Calculations on orthorhombic RbGd2CuS4 (space group Cmcm, #63) with r2SCAN+rVV10 yield a site magnetic moment (max.) of 6.95 μ_B, a saturation magnetization of 0.00 T and an energy advantage of parallel spin alignment over the best alternative arrangement of -4 meV per magnetic atom.